Computed values

compound  system  functional  remark  Si 2p core-level shift relative to the mean binding energy inside defect-free Si [eV]
SiO₂ on (110)-oriented Si  Si atom (bonded to 4 O at 1.61 to 1.63 Å; 4.9 Å from the defect's centre; 5.0 Å into the amorphous SiO2 from the interface) at a Si dangling bond (backed by three O) (charge 0; spin moment 1 μB; 4.3 Å into the amorphous SiO2 from the interface) in a stack  PBEsol ΔSCF on HSE06 geometries  atoms' shifts narrowly missed their lab check; one small model of the interface; the mean of any spin-split line; the frozen core made Si's shifts 12% too large in test molecules; includes this model's interface dipole  3.69